Calculated properties

We ran MS-PBEl on Al3In3PSb5 in Pmm2, No. 25 (remark: doubtful) and found that its k (589 nm) is 5.223 and its real refractive index (193 nm) is 0.482. When β-tin silicon is calculated with PBEsol+D3 (remark: doubtful), the k (589 nm) is 5.791. When Fe2Si in P-62m is calculated with DFT (PBEsol) (remark: doubtful: two programs disagree under PBEsol), the k (589 nm) is 3.534 and the k (193 nm) is 2.134. We ran HSE06 hybrid DFT on Ag4C4N4Te3S in Pm, No. 6 (remark: doubtful) and found that its k (589 nm) is 0.000. When In7N2P5 in I-4m2, No. 119 is calculated with DFT (PBEsol) (remark: doubtful), the k (589 nm) is 0.813. We ran r2SCAN meta-GGA on WHfAg2O6 in R3, No. 146 and found that its k (589 nm) is 0.000 and its real refractive index (193 nm) is 1.949. We ran mBJ on Cd3MgSe2Te2 in Cmm2, No. 35 (remark: doubtful) and found that its k (589 nm) is 0.056. When GaIn2P2As in Immm, No. 71 (under 15 GPa) is calculated with DFT (PBEsol) (remark: doubtful), the k (589 nm) is 2.224. We ran HSE06 hybrid DFT on BeHg3S4 in P-43m (at 1 GPa) (remark: doubtful: the k-mesh, or the interpolation on it, may be too coarse) and found that its k (589 nm) is 0.197. When HgCdTl4Te4 in P2/m, No. 10 is calculated with DFT (PBEsol) (remark: doubtful), the k (589 nm) is 2.409. When VTaTi2N2 in P4mm, No. 99 is calculated with r2SCAN meta-GGA (remark: doubtful: two programs disagree under PBEsol), the k (589 nm) is 3.122 and the k (193 nm) is 2.300. We ran BEEF-vdW on ordered ZnSe0.125Te0.875 in Pmm2, No. 25 (strained +2.4% in shear between [100] and [001]) (remark: doubtful) and found that its k (589 nm) is 0.262 and its k (193 nm) is 2.478. We ran PBE0 on CdAu2GeS4 in Pmn21, No. 31 (remark: doubtful) and found that its k (589 nm) is 0.000. We ran rMS-RPBEl on MoVTi2S8 in Pmm2, No. 25 (remark: doubtful) and found that its k (589 nm) is 1.037. When tetragonal bismuth titanate (under 7.5 GPa) is calculated with HSE06 hybrid DFT, the k (589 nm) is 0.000. When indium monosulfide in Pnnm, No. 58 is calculated with r2SCANh (remark: doubtful), the k (589 nm) is 0.000.